When the initial uptake of MoCl5 after the inhibitor acetylacetone (enol) (100 Pa; a full layer wherever it stays) on Mo(110) (clean) vs. a-SiO2 (4.1 OH nm⁻²) (precursor partial pressure 10 Pa) is calculated with transition-state theory on r²SCAN+rVV10 (no better than guessing on published processes) (remark: this method missed its lab check on sticking probabilities; first steps on ideal surfaces, not a film's selectivity; one patch of a glass that a learned potential made; the limits are for a further step that takes 1 s or no time; the slab has a lower form; this approach missed its lab check on selectivity; uptake on Mo(110) is rough; uptake on SiO2 may be too low), the lower bound on the uptake rate on Mo(110) relative to that on SiO2 at 400 °C, as log10 is -4.7, the lower bound on the uptake rate on Mo(110) relative to that on SiO2 at 550 °C, as log10 is -6.4, the upper limit of log10(R_Mo(110)/R_SiO2) for uptake at 400 °C is 1.8 and the upper limit of log10(R_Mo(110)/R_SiO2) for uptake at 550 °C is 1.7.